Crystal	Symmetry	Method	Result
AgAsCu₂S₄	Pmn2₁	MACE-MPA-0 (machine-learned potential)	shear modulus (Hill average) 19.43 GPa; Young's modulus (Hill average) 52.17 GPa; highest zone-centre vibration of the computed cell 311.8 cm⁻¹; Poisson's ratio (Hill average) 0.342; longitudinal speed of sound in a polycrystal 4.223 km/s; transverse speed of sound in a polycrystal 2.068 km/s
C₄V₃W	P6̄m2	DFT-PBEsol	elastic constant C33 794.4 GPa; elastic constant C44 143.7 GPa; Poisson's ratio (Hill average) 0.274; longitudinal speed of sound in a polycrystal 8.018 km/s; transverse speed of sound in a polycrystal 4.473 km/s; elastic Debye temperature 703.7 K